Calculated properties

We ran r²SCAN on tetragonal tantalum niobium nitride (TaNb₂N₄) (P4/mmm) and found that its E_form is -1.11 eV atom⁻¹. We ran Meep, on r2SCAN+rVV10 with the gap of HSE06 on zincblende ZnS (F4̄3m) and found that its wire grid polarizer contrast ratio at 193 nm is 24.7 dB and its WGP transmittance at 193 nm is 8 %. When Sc2GaAl5 (I4/mmm) (spin-orbit: if heavy) is calculated with r²SCAN, the r2SCAN resistivity of a square wire of width 8 nm at 300 K, including any spin-orbit correction is 22.5 μΩ-cm. We ran HSE06, of the electrons alone, at long wavelengths on triclinic K₃As₄OBr₂Cl₄F₇ (P1) and found that its birefringence is 0.220 and its n is 1.584. We ran r2SCAN+rVV10 on the (100) face of monoclinic TiP₂O₇ (Pc) (remark: may be polar) and found that its surface energy σ is 0.55 J/m2. When tetragonal neodymium bismuth oxide (Nd₂BiO) (P4/nmm) is calculated with r²SCAN, the crystallographic density D_x is 8.53 g/cc, the energy above the lowest-energy combination of other phases is 17 meV atom⁻¹ and the total density of states (TDOS) at E_F is 0.41 per eV per atom. We ran r2SCANh on rhombohedral In₃Sn₃ReSi₂O₉ (R3m) (remark: without LO-TO splitting) and found that its highest Γ-point phonon frequency is 882 cm-1. When the (101) face of monoclinic titanium vanadium carbide (Ti₂V₃C₅) (C2/m) is calculated with r²SCAN, the surface energy σ is 1.49 J/m2. We ran r2SCAN+rVV10 on orthorhombic TiMo₂Sb₃Te₄ (Fmm2) and found that its E_form is -0.32 eV atom⁻¹. When orthorhombic hafnium zirconium tantalum oxide (Hf₄Zr₂Ta₆O₂₇) (Amm2) is calculated with HSE06, the computed bandgap is 3.82 eV. We ran r2SCAN+rVV10 on Cd2GaSbS2 (Cmc21) and found that its atomic volume is 26.1 A^3/atom. When rhombohedral scandium titanium nitride (ScTiN₂) (R3̄m) is calculated with r2SCAN, for the best-conducting or the mean polarisation, the lowest plasmon excitation energy (polarization-averaged or polarized along the best-conducting direction) is 1.98 eV. When Pt3GeO8 (P2/m) is calculated with HSE06, the E_form is -0.78 eV atom⁻¹. When orthorhombic magnesium tin arsenide (MgSnAs₈) (C222₁) is calculated with r2SCAN+rVV10, the E_form is -0.11 eV atom⁻¹. When CaFe2As2 (I4/mmm) (double counting: fixed, bands: r2scan, kelvin: 600) is calculated with r2SCAN+DMFT at 600 K with a fixed double counting, paramagnetic, with an assumed rate for phonons, the dc resistivity ρ at T = 600 K (DMFT) is 223 μΩ-cm. We ran MPB, on r2SCAN with the gap of HSE06 on trigonal Ge₂W₂Mo₃N₄Te₆S₂ (P3) and found that its minimum waveguide pitch (two guides, λ = 1550 nm) is 946 nm. We ran r²SCAN on tetragonal Mg₅RhPb intermetallic (P4/mmm) and found that its E_p,mid/E_p,max of the three principal plasma energies is 1, its flat-surface solar absorptance is 37 %, its luminous transmittance in daylight (200 nm film) is 0.00 %, its plasmonic quality factor −ε_1/ε_2 at 555 nm is 0.37, its reflectivity at 555 nm is 64 % and its difference in reflectivity between polarization directions at a wavelength of 555 nm is 14 points. We ran a fit to the RPA's screening (on r2SCAN's bands) on CaPtO2 (C2/m) and found that its range-separation parameter is 1.45 Å⁻¹. When Li2Y6N7 (R-3m) is calculated with r²SCAN, the atomic volume is 13.6 A^3/atom. When SrMg3Cd2 (P6/mmm) is calculated with r²SCAN, the crystallographic density D_x is 4.07 g/cc, the energy above the lowest-energy combination of other phases is 11 meV atom⁻¹, the atomization energy per atom is 1.71 eV atom⁻¹ and the total density of states (TDOS) at E_F is 0.53 per eV per atom. We ran r²SCAN on the (230) surface of HgGaAlGeAs4 (Pc) and found that its surface energy σ is 0.52 J/m2. When trigonal bismuth cadmium iodide (BiCdI₂) (P3̄m1) is calculated with HSE06, the computed E_g (direct) is 0.66 eV. We ran r2SCAN+rVV10 on the (0001) face of trigonal Mo₈BS₁₆Br₃ (P3̄) and found that its surface energy σ is 0.13 J/m2. When the (013) surface of Mn3Fe (Pmmm) is calculated with r²SCAN, the work function Φ is 4.11 eV.